{"compound": "monoclinic In2O3", "space_group": "C2/m, No. 12", "system": "(100)-oriented surface, 11.6 Å thin film", "method": "r²SCAN+D3(BJ)", "remark": "doubtful: it includes the strain energy of another functional's geometry", "surface energy per unit area [J/m^2]": 1.14}